Calculated properties

Sn$_2$Ge$_6$SeTe$_7$ (No. 1), neutral germanium-site vacancy (site 3 of 6), relative to the pure elements, supercell of 32 atoms / DFT (r2SCAN) (remark: doubtful: it includes the strain energy of another functional's geometry) / ΔE$_f$: -0.12 eV